DFT results

At the DFT-PBE level, HgZnTe2 (space group P3m1) (+1.5% biaxial strain in the (0001) plane, other dimensions held) shows an average nearest-neighbor distance of 2.759 angstrom, a shortest center-to-vertex distance in the Te coordination polyhedron of 2.699 angstrom and a longest Te–X distance (X = first-shell neighbor) of 2.877 angstrom. According to DFT-PBE, PbTiO₃ (space group Pm-3m) (using the BaTiO₃ cell parameters) has an average nearest-neighbor distance of 2.180 angstrom and a mean Pb-site bond distance (CN = 12) of 2.847 angstrom.